r²SCAN+rVV10 run on Sc4RuBr6 (Pbam, no. 55) finished: E_form = -1.55 eV/atom